Simulation summary

rhombohedral Sb₂Te₃ (R3̄m, #166), substitutional vanadium on the antimony site; r²SCAN+rVV10; Q_Bader(V), q = -1: 1.07 e
monoclinic ZrO₂, substitutional vanadium on the zirconium site; r2SCAN; Q_Bader(V), q = +1: 2.34 e; Q_Bader(V), q = 0: 2.18 e; Q_Bader(V), q = -1: 1.95 e; Q_Bader(V), q = -2: 1.59 e